Simulation summary

Ag5ScF8 (space group C2) / HSE06 / calculated electronic band gap 2.80 eV
MgScMoO4 (space group Imma) / HSE06 / calculated electronic band gap 3.13 eV
CuCm4O7 (space group C2/m) / HSE06 / calculated electronic band gap 3.21 eV
Li2NpO4 (space group Pnma) / r2SCAN / calculated electronic band gap 1.61 eV